First-principles data

compound, space group, case, method, remark, result
amorphous HfO2 with 6.7 F per nm², -, "Al atom (bonded to 2 C and Cl, and to O of the surface) of intact adsorbed AlMe2Cl, coverage 0.84 per nm²", PBEsol ΔSCF on r²SCAN+rVV10 geometries, "not checked against measurements; one small patch, and a learned potential made the glass; the surface is metastable, as it has a lower form", Al 2p3/2 CLS (reference: Al bonded to 2 C and Cl in AlMe2Cl gas) -1.67 eV
Ge, #227, "carbon interstitial at the Lomer edge dislocation, Burgers vector 1/2⟨110⟩, line along ⟨110⟩, glide plane (001), core structure: 5/7 ring, one defect per 16.1 Å of line", HSE06 on r²SCAN geometries, not checked against measurements; an electronic state is unsure; the crystal between the cell's cores is strongly sheared, "lowest-formation-energy charge state in the dislocation core, EF − EV = 12% of Eg 0.00 e; most stable charge state in the bulk with the Fermi level 12% of the way up the gap 1 e; +1/0 charge-state transition energy in the bulk crystal, away from the dislocation, referenced to the bulk valence band edge 0.32 eV; 0/-1 charge-state transition energy in the bulk crystal, away from the dislocation, referenced to the bulk valence band edge 0.70 eV"
O added to a threefold-coordinated Si atom (bonded to three C) near the interface of SiO₂ with the polar surfaces of 4H-SiC (model 3), -, "0.7 Å deep in 4H-SiC, interface 1, Si-face (0001) 4H-SiC/SiO₂", HSE, one site in one model; the passivant also bonds to other atoms; the defect moves or rebonds away from this site, "total spin magnetization in charge state +1 0.00 Bohr magnetons; O–C bond length, the shortest bond of the O atom, in charge state +1 1.545 angstrom; IAO atomic charge of O for the defect in charge state +1 -0.62 e"
amorphous indium gallium zinc oxide with an atomic ratio of In:Ga:Zn = 1:1:2, -, "O atom (neighbours Ga at 1.94 Å (which has 4 O), In at 2.10 Å (5 O), In at 2.16 Å (6 O); 1.68 Å from the defect) at an O vacancy (charge +2; the missing O was bonded to 4 In; nearest metals In at 2.3 Å, In at 2.4 Å, In at 2.4 Å, Zn at 2.8 Å and In at 3.3 Å), spectral broadening 1 eV, measured ZnO peak used as the energy calibration standard", r²SCAN with half a core hole, not checked against measurements; a learned potential made the glass; includes a lasting rearrangement of the glass, "peak absorption cross section at the oxygen K edge (1st peak out of 3) 0.95 Mb; O K-edge XANES peak height (absolute cross section, 2nd of 3 peaks) 0.97 Mb; photoabsorption cross-section σ at the 3rd of 3 O K-edge peaks 0.48 Mb"
gallium nitride (GaN), -, "Ca_{Ga}-Fe_{Ga} associate, charge -1, spin 5/2, about Cs symmetry, nucleus: Ga with 4 N at 1.95 to 1.96 Å, 3.16 Å from the atom with the most spin", DD-PBE0 on HSE06 geometries, the isotropic part lacks core polarization, ⁶⁹Ga isotropic hyperfine coupling 6.75 MHz; ⁶⁹Ga anisotropic hyperfine parameter b (A∥ = a + 2b) 0.86 MHz
aqueous cleavage of the Si-C bond of Si(OH)2-CH2 in the ring Si(OH)2CH2(SiH2CH2) (a cluster model of SiC or SiCO) by water, -, "direct mechanism in pure water, no adduct, 3 extra explicit H2O", LC-ωPBE-D3(BJ)/SMD//B3LYP-D4, this method missed its lab check; the change with temperature is unreliable, log10 of the pseudo-first-order Eyring rate constant per bond in s⁻¹ at 80 °C in pure water -8.3; log10 of the pseudo-first-order Eyring rate constant per bond in s⁻¹ at 160 °C in pure water -6.1
amorphous Al2O3 on amorphous InGaZnO4, -, Ga atom (bonded to 5 O at 1.86 to 2.00 Å; 2.7 Å from the defect's centre; 0.8 Å into the amorphous InGaZnO4 from the interface) at an O vacancy with added S (charge +6; 2.3 Å into the amorphous InGaZnO4 from the interface) in a stack, r²SCAN ΔSCF on HSE06 geometries, atoms' shifts narrowly missed their lab check; one small model of the interface; includes a wider rearrangement of the stack; an unsure alignment; atoms move off their sites; the passivant doesn't stay bonded at the defect, "Ga 2p core-electron binding energy shift (ΔCEBE), zeroed at the interior average of the amorphous InGaZnO₄ film without the defect 1.08 eV"
amorphous InGaZnO4 of low density (4.75 g/cm³), -, "O atom (bonded to 1 Ga and 2 Zn; 3.78 Å from the defect) at interstitial H (charge -1; as a hydroxyl; nearest metals Zn at 2.6 Å, Zn at 2.7 Å, In at 3.0 Å, Ga at 3.5 Å and In at 3.8 Å)", HSE06 on r²SCAN geometries, "such values missed their lab check; a learned potential made the glass; the structure isn't a minimum in HSE06; metals trap two of the electrons, and in HSE06 such forms are almost never as stable as charge +1; includes a lasting rearrangement of the glass", ¹⁷O C_Q 5.05 MHz
α-cristobalite SiO2(101) with 4.9 single silanols per nm², -, "band of the Ge-O stretch of OH bonded to Ge (mixed with the motion of the slab's own bonds; the lower in wavenumber of 2 such; one mode per cell) at the reacting site after the step Ge-O-H* + Hf(NMe2)4 → Ge-O-Hf(NMe2)3* + HNMe2 (earlier: GeCl4 binds at O-H and loses Cl as HCl, then H2O replaces the grafted group's Cl with OH, releasing HCl (three times)), 1.6 nm² cell", r²SCAN+rVV10, "such values missed their lab check in r2SCAN+rVV10; the product may have lower forms; less sure, as it couples to atoms that were held", harmonic frequency 710 cm⁻¹; harmonic wavenumber ν̃ of the deuterated analogue (D instead of H) 702 cm⁻¹
B-Ta2O5, C2/c, "Br on O's site, on the 4e site with 2 Ta neighbours at a mean 1.91 Å", DD-RSH-CAM, an unsure finite-size correction; this method missed its lab check, transition level (+7/+1) above Ev 1.75 eV; transition level (+7/+1) below Ec 3.89 eV
the reaction (EtCp)* + O* → cyclo[C(CHCH3)CHCHCHCH]* + OH* on Rh(100), -, -, harmonic transition-state theory on rev-vdW-DF2, "this method missed its lab check on barriers; a lower path, on which other bonds change too, may exist", "log10 of the forward rate constant in s⁻¹ at 200 °C, per site at unit coverages 4.2; log10 of the forward rate constant in s⁻¹ at 300 °C, per site at unit coverages 5.6; log10 of the forward rate constant in s⁻¹ at 400 °C, per site at unit coverages 6.5; log10 of the site-normalized backward rate constant in s⁻¹ at unit coverages, 300 °C 2.2"
a shorted capacitor of polar (Pca21) Hf0.5Zr0.5O2 (001) between O-ended RuO2(100) electrodes, -, "8 cation planes thick, ordered alloy, rutile RuO2 strained to fit the film, abrupt single-domain model, polarization counted from cubic fluorite, with 1/2 N added for each outermost cation at its top interface, polarized toward the top interface, planes counted from the interface that the polarization points away from", r²SCAN+rVV10, not checked against measurements, average atoms-in-molecules (AIM) charge per cation in cation layer 7 2.66 e; average atoms-in-molecules (AIM) charge per cation in cation layer 8 2.63 e
OH⁻-induced Ge–O bond breaking in the oxidized-SiGe model compound Ge(OH)F₂-OSiH₃ in water, -, "microsolvated by 3 extra waters, 1 mol/L etchant, associative route", ωB97M-V/SMD//B3LYP-D4, this method missed its lab check; the change with temperature is unreliable, Gibbs energy of activation at 80 °C taken as the largest increase from the reactants or any preceding minimum 57.6 kJ/mol; log10 of the pseudo-first-order Eyring rate constant per bond in s⁻¹ at 80 °C and 1 mol/L etchant 4.3
pristine W(110) slab, -, "band of the rock of CH3 bonded to N (the highest in wavenumber of 3 such; one mode per cell) at the reacting site after the step SiMe3(NMe2) → SiMe3* + NMe2*, 1.1 nm² surface cell", rev-vdW-DF2, such values missed their lab check in r2SCAN+rVV10; the product may have lower forms, harmonic frequency 1150 cm⁻¹
SiO2 on Si(001) (model 2), -, "Si dangling bond (backed by three Si, a model of the Pb1 centre) near the interface, 1.1 Å into the Si from interface 2, total charge 0, reaction: Si• + H2 → Si-H + H", RPBE, one path at one site in one model; the same calculation in HSE06 missed its lab check, reaction energy at infinite separation of reactants and products 1.46 eV
the reaction Si3H8* + Cl* → SiH3SiH2SiH2* + HCl* on Ni/Si-terminated NiSi(111) precovered with 6.9 Cl per nm², -, 1.16 nm² cell, harmonic transition-state theory on RPBE//rev-vdW-DF2, "an adsorbed state may be short-lived; the layer rearranges into a higher form than its reference, and a lower one may exist; the surface itself rearranges", "log10 of the forward rate constant in s⁻¹ at 200 °C, per site at unit coverages -1.2; log10 of the forward rate constant in s⁻¹ at 300 °C, per site at unit coverages 1.2; log10 of the forward rate constant in s⁻¹ at 400 °C, per site at unit coverages 2.9"
amorphous indium gallium zinc oxide with an atomic ratio of In:Ga:Zn = 2:3:1, -, "In atom (neighbours O at 2.10, 2.15, 2.18, 2.18, 2.25 and 2.39 Å; nearest metal Ga at 3.07 Å; 4.1 Å from the defect) at an O vacancy with one H 6.0 Å away (charge 0; as H on metal; the missing O was bonded to 1 In and 2 Ga; the metals nearest to the vacant site are In at 2.0 Å, Zn at 2.2 Å, Ga at 2.5 Å, Ga at 3.0 Å and In at 3.1 Å)", r²SCAN, a learned potential made the glass; this form is never the stable one in HSE06, s contribution to the local spin moment in the PAW sphere 0.008 electrons; atomic p spin population (PAW sphere) 0.004 electrons; d spin density integrated over the atom's PAW sphere 0.001 electrons
B on Ru's site in amorphous Ru70Ta30, -, mean over sites, r²SCAN, this method missed its lab check; a learned potential made the glass; some hops differ from the host atom's; sites were chosen for an easy hop of the host's atom, activation energy offset from ruthenium self-diffusion by vacancy hopping (migration energy difference minus vacancy binding energy) -0.39 eV
gaseous W(iPr-amd)(C5Me5)(C3H9NSi) (C3H9NSi has SMILES C[Si](C)(C)[N-2]), -, "from the crystal with space group P21/c, 8 formula units per primitive cell", rev-vdW-DF2, -, μ 2.75 D; average W–N bond length 2.025 angstrom; average W–C bond length 2.357 angstrom
Mo₃Al intermetallic, #223, "free-standing [100] nanowire (d = 0.56 nm), 8 atoms per unit cell, composition Al₂Mo₆", PBEsol on rescaled r²SCAN geometries, -, "electronic density of states at the Fermi energy, N(EF) 0.706 states/(eV atom)"
gas-phase reaction SiMe3(NMe2) + HF → SiMe3F + HNMe2, -, -, transition-state theory on CCSD(T)//PBE0-D3(BJ), not checked against measurements; the barrier from the reactants' complex may be much higher, log10 of the pseudo-first-order rate coefficient (s⁻¹) at 200 °C under 100 Pa of the co-reactant -0.2; log10 of the pseudo-first-order rate coefficient (s⁻¹) at 300 °C under 100 Pa of the co-reactant 0.1; log10 of the pseudo-first-order rate coefficient (s⁻¹) at 400 °C under 100 Pa of the co-reactant 0.3
ordered Mg₀.₂₅Zn₀.₇₅Se, #215, "point defect K_{Mg}, alloy with ordered site occupancies", r²SCAN with HSE06 band edges + a polaron self-interaction correction, such peaks were too low in GaN; this method missed its lab check on levels, vertical emission energy for radiative electron capture by the 0 state 1.41 eV
amorphous indium gallium zinc oxide with an atomic ratio of In:Ga:Zn = 1:4:1, -, "O atom (neighbours Ga at 1.84 Å (which has 4 O), Ga at 1.95 Å (5 O), Ga at 2.06 Å (5 O); 3.13 Å from the defect) at an O vacancy (charge 0; the missing O was bonded to 1 In, 1 Ga and 1 Zn; nearest metals Ga at 1.5 Å, In at 1.6 Å, Zn at 2.2 Å, Ga at 3.3 Å and Ga at 3.6 Å)", r²SCAN ΔSCF, not checked against measurements; a learned potential made the glass, core-electron binding energy shift ΔCEBE of O 1s from the O mean in the defect-free film 0.20 eV
Si, -, "S_{Si}-Oᵢ associate, spin magnetic moments of 0 and 1 μB in charge states +2 and +1, respectively", DD-r²SCAN, "such barriers missed their lab check, and real ones can be far lower", "hole capture barrier Eb (classical, CCD, initial charge state q = +1) 0.06 eV; Marcus barrier for valence-band hole capture by the +1 charge state 0.04 eV"
aluminum arsenide (AlAs), -, "Be_{Al}-Be_{Al} associate, lowest-energy configuration for each charge state", HSE, the pair may not be bound; not checked against measurements, double acceptor level (-1/-2) above Ev 0.42 eV; pressure coefficient of ε(-1/-2) − EV -3 meV/GPa; d[EC − ε(-1/-2)]/dP -19 meV/GPa
In-Ga-O in the amorphous phase (In:Ga at. ratio 1:5), -, "In atom (bonded to 5 O; 3.48 Å from the defect) at an O vacancy (charge +2; the missing O was bonded to 3 Ga; nearest metals Ga at 2.2 Å, Ga at 2.6 Å, Ga at 2.9 Å, Ga at 3.1 Å and Ga at 3.1 Å)", LAK on r²SCAN geometries, "such values missed their lab check, which had only other elements; a learned potential made the glass", QCC C_Q for In-115 105 MHz
HfZrO4, Pc, "Sc on Hf's site next to Sr on Hf's site, polar orthorhombic phase, Hf and Zr in alternate (001) planes, charge -1, atom: Sc with 8 O at 2.00 to 2.71 Å, part of the defect", r²SCAN ΔSCF, "such values missed their lab check, which had only other elements", "Sc 2p core-level binding energy shift relative to substitutional Sc on the Hf site in charge state -1 -0.01 eV; Sc 2p BE shift due to initial-state effects, relative to the Sc-on-Hf defect at q = -1 -0.06 eV; final-state screening term in ΔEB(Sc 2p) relative to Sc_Hf(q = -1) 0.05 eV"
CaF2, Fm-3m, Se on F's site, DD-RSH-CAM, -, "shortest Se–Ca separation, defect charge 0 2.67 angstrom; distance of the Se atom from the lattice site, charge 0 0.01 angstrom; shortest Se–Ca separation, defect charge -1 2.59 angstrom; distance of the Se atom from the lattice site, charge -1 0.00 angstrom"
Al₂Lu intermetallic, #227, Nᵢ-Vac_{Lu} associate, LAK + defect scattering theory, not checked against measurements, residual resistivity per atomic percent in the dilute limit 45.5 μΩ cm per at.%
pristine Ru(0001) slab, -, "band of the Ru-O stretch of O bonded to C and Ru (2 modes per cell) at the reacting site before the step W(CO)5* → W(CO)4* + CO* (earlier: W(CO)6 dissociates at its bond to CO), 1.0 nm² surface cell", r²SCAN+rVV10, not checked against measurements, per-cell infrared absorption intensity for light polarized normal to the surface 1.1 km/mol
amorphous indium gallium zinc oxide with an atomic ratio of In:Ga:Zn = 1:3:2, -, "O atom (neighbours Ga at 1.88 Å (which has 4 O), Ga at 1.90 Å (3 O), Ga at 1.91 Å (4 O); 1.79 Å from the defect) at an O vacancy (charge +1; the missing O was bonded to 3 Ga; nearest metals Ga at 2.1 Å, Ga at 2.5 Å, Ga at 2.6 Å, Zn at 2.7 Å and Ga at 3.5 Å)", HSE06 on r²SCAN geometries, not checked against measurements; a learned potential made the glass; this form is never the stable one in HSE06, ¹⁷O isotropic hyperfine coupling constant -80.0 MHz; principal value of A(¹⁷O) with the smallest magnitude -68.0 MHz; ¹⁷O hyperfine principal value (intermediate in magnitude) -69.0 MHz; ¹⁷O hyperfine principal value (largest in magnitude) -104 MHz
gaseous LaI2(OH), -, name: hydroxodiiodolanthanum, binary-encounter-Bethe (BEB) theory on G0W0 levels//ωB97X-D3(BJ), not checked against measurements, total electron-impact ionization cross section at 70 eV 19.0 Å²; total electron-impact ionization cross section at 100 eV 17.6 Å²; total electron-impact ionization cross section at 200 eV 13.0 Å²; total electron-impact ionization cross section at 500 eV 7.28 Å²; total electron-impact ionization cross section at 1000 eV 4.33 Å²